First-principles data

Compound, Symmetry, System, Method, Average lattice thermal conductivity at room temperature from the Boltzmann transport equation with a machine-learned potential [W/(m·K)], "Lattice contribution to the thermal conductivity at room temperature, maximum over all directions (Boltzmann transport, machine-learnt potential) [W/(m·K)]", "κL along the lowest-κ direction at room temperature (MLIP, BTE) [W/(m·K)]", "Lattice thermal conductivity anisotropy ratio κ_max/κ_min at room temperature (BTE, machine-learned potential)", Average lattice thermal conductivity without isotope scattering at room temperature from the Boltzmann transport equation with a machine-learned interatomic potential [W/(m·K)], Average phonon broadening relative to mode frequency at room temperature from the BTE with a machine-learning force field [%]
Ac₂O₃, P3̄m1, temperature: 300, "Boltzmann equation in PET-MAD, on a structure that the potential relaxed and DFT didn't", 6.00, 6.62, 4.75, 1.39, 6.00, 2.20
La₂Se₃O₉, P1̄, temperature: 300, "Boltzmann equation in PET-MAD, on a structure that the potential relaxed and DFT didn't", 1.03, 1.31, 0.85, 1.53, 1.04, 4.50